Simulation summary

Compound & Space group & System & Method & Result \\
\hline
ScGa2Al3N6 & C2/m & (010) surface, 8.9 Å film & GGA-PBE & mean NN distance 1.976 Å; slab thickness between the outermost nuclei 7.434 Å; shortest interatomic distance 1.934 Å \\
As (arsenic) & - & thin (11-20)-oriented layer, thickness of about 10 Å, with substitution of the outermost As by Sb & GGA-PBE & mean NN distance 2.593 Å; thickness between the outermost atoms 8.682 Å; nearest-neighbor distance between a substituted site and the rest of the film 2.734 Å \\
(100)-oriented orthorhombic AuInAsCl surface & Pmn21 & 6.1 Å thick layer & GGA-PBE & mean NN distance 2.464 Å; slab thickness between the outermost nuclei 7.167 Å; shortest interatomic distance 2.360 Å \\
AuSb2 & Pa-3 & (001) surface, 13.3 Å film & GGA-PBEsol & mean NN distance 2.727 Å; slab thickness between the outermost nuclei 11.56 Å; shortest interatomic distance 2.704 Å \\
(11-20)-oriented trigonal Al2Cu surface & P-3m1 & 7.1 Å thick layer & r²SCAN & mean NN distance 2.476 Å; slab thickness between the outermost nuclei 5.574 Å; shortest interatomic distance 2.439 Å \\
(010)-oriented orthorhombic NaCd surface & Pmmn & 5.2 Å thick layer & GGA-PBEsol & mean NN distance 3.082 Å; slab thickness between the outermost nuclei 3.209 Å; shortest interatomic distance 3.026 Å \\
WMoS4 & C2/m & sheet, 2 layers & PBE+D3(BJ) & mean NN distance 2.404 Å; thickness between the outermost atoms 9.219 Å; average interlayer spacing 6.075 Å \\
(110)-oriented tetragonal CuTlSe2 surface & I-42d & 6.2 Å thick layer & r²SCAN & mean NN distance 2.410 Å; slab thickness between the outermost nuclei 4.512 Å; shortest interatomic distance 2.308 Å \\
orthorhombic FeSb2 (iron diantimonide) & Pnnm & (010) surface, 9.8 Å thick layer & GGA-PBE & mean NN distance 2.563 Å; slab thickness between the outermost nuclei 8.586 Å; shortest interatomic distance 2.544 Å \\
trigonal Te (tellurium) & P3121 & (0001) surface, 6.0 Å thick layer & r²SCAN & mean NN distance 3.104 Å; slab thickness between the outermost nuclei 3.260 Å; shortest interatomic distance 3.104 Å \\
(10-10)-oriented hexagonal AuScO2 surface & P63/mmc & 11.2 Å thick layer & GGA-PBEsol & mean NN distance 2.027 Å; slab thickness between the outermost nuclei 10.08 Å; shortest interatomic distance 1.993 Å \\
orthorhombic ZrTiO4 (zirconium titanate) & Pmn21 & (100) surface, 5.8 Å thick layer & GGA-PBEsol & mean NN distance 1.837 Å; slab thickness between the outermost nuclei 5.116 Å; shortest interatomic distance 1.799 Å \\
CeHfN2 & - & (110) film, about 7 Å thick ({100} on the underlying cubic axes), with Lu for the outermost Ce & GGA-PBEsol & mean NN distance 2.261 Å; thickness between the outermost atoms 4.773 Å; nearest-neighbor distance between a substituted site and the rest of the film 2.309 Å \\
(10-10)-oriented trigonal Pd5Ni surface & P-3m1 & 9.6 Å thick layer & GGA-PBE & mean NN distance 2.637 Å; slab thickness between the outermost nuclei 8.730 Å; shortest interatomic distance 2.514 Å \\
ZrSn2Se3S3 & - & atomically thin sheet & r²SCAN & mean NN distance 2.617 Å; thickness between the outermost atoms 3.308 Å; unit cell dimension a 3.746 Å; unit-cell parameter b 19.66 Å; average bond length from S to its 3 closest atoms 2.592 Å; average bond length from Se to its 3 closest atoms 2.704 Å \\
(001)-oriented monoclinic CoNiGeSi surface & P21/m & 11.7 Å thick layer & GGA-PBEsol & mean NN distance 2.269 Å; slab thickness between the outermost nuclei 10.46 Å; shortest interatomic distance 2.236 Å \\
(010)-oriented orthorhombic W2Mo3 surface & Fmmm & 4.4 Å thick layer & GGA-PBEsol & mean NN distance 2.554 Å; slab thickness between the outermost nuclei 2.091 Å; shortest interatomic distance 2.486 Å \\
TiNbSi2 & Cmmm & (010) surface, 4.5 Å film & GGA-PBEsol & mean NN distance 2.570 Å; slab thickness between the outermost nuclei 2.094 Å; shortest interatomic distance 2.558 Å \\
(11-20)-oriented rhombohedral PbSnSTe surface & R3m & 8.6 Å thick layer & GGA-PBEsol & mean NN distance 2.744 Å; slab thickness between the outermost nuclei 6.627 Å; shortest interatomic distance 2.625 Å \\
(001)-oriented orthorhombic SrCaGe surface & Pnma & 9.2 Å thick layer & GGA-PBE & mean NN distance 3.063 Å; slab thickness between the outermost nuclei 7.737 Å; shortest interatomic distance 2.990 Å \\
MgZnO2 & - & (11-20) film, about 8 Å thick ({110} on the underlying cubic axes), with Hg for the outermost Zn & GGA-PBEsol & mean NN distance 1.918 Å; thickness between the outermost atoms 6.875 Å; nearest-neighbor distance between a substituted site and the rest of the film 1.968 Å \\
(100)-oriented orthorhombic Ti2SiGe surface & Pmn21 & 9.2 Å thick layer & r²SCAN & mean NN distance 2.494 Å; slab thickness between the outermost nuclei 7.689 Å; shortest interatomic distance 2.436 Å \\
RuNiSi & P-62m & (10-10) surface, 11.5 Å film & r²SCAN & mean NN distance 2.375 Å; slab thickness between the outermost nuclei 9.863 Å; shortest interatomic distance 2.336 Å \\
(001)-oriented orthorhombic AlSc2N3 surface & Immm & 4.6 Å thick layer & GGA-PBE & mean NN distance 2.096 Å; slab thickness between the outermost nuclei 2.915 Å; shortest interatomic distance 2.071 Å \\